Calculated properties

| Formula | Space group | System | Functional | Remark | Result | measured |
|---|---|---|---|---|---|---|
| monoclinic KMnS2 | C2/c | (001) surface, 9.7 Å film | DFT (PBE) | - | mean distance to the closest neighbouring atom 2.447 angstrom; z_max − z_min of the slab's atomic positions 9.050 angstrom; shortest interatomic distance 2.111 angstrom | - |
| FeB-type titanium monosilicide | Pnma | (001) surface, 9.9 Å film | DFT (PBE) | - | vacuum work function 4.08 eV | - |
| anatase (titanium dioxide) | - | (110) surface, 6.6 Å film | r2SCAN+rVV10 | doubtful: it includes the strain energy of another functional's geometry | γ_surf 1.74 J m-2 | TiO2 (anatase, I41/amd): mean surface energy 0.7 J/m² |
| monoclinic ordered NaBiS1.5Te0.5 | Cm | (010) surface, 6.3 Å film | DFT-LDA | doubtful: it includes the strain energy of another functional's geometry | γ_surf 0.69 J m-2 | - |
| orthorhombic ordered Hf0.25Ti0.75 | Imm2 | (100) surface, 4.5 Å film | revPBE | doubtful: it includes the strain energy of another functional's geometry | γ_surf 1.81 J m-2 | - |
| monoclinic TiSiO4 (titanium orthosilicate) | P2 | - | DFT (PBEsol) | - | cell volume per atom 15.9 Å³ per atom | - |
| trigonal ordered Mg0.5Zn0.5O | P3m1 | (11-20) surface, 8.2 Å film | r2SCAN meta-GGA | - | calculated E_g 2.64 eV | Mg0.5Zn0.5O (alloy): band gap 4.5 eV (film, metastable solid solution) |
| orthorhombic NaBiS2 (sodium bismuth sulfide) | Fdd2 | (100) surface, 6.1 Å film | DFT (PBE) | - | E_vac − E_CBM 3.98 eV | - |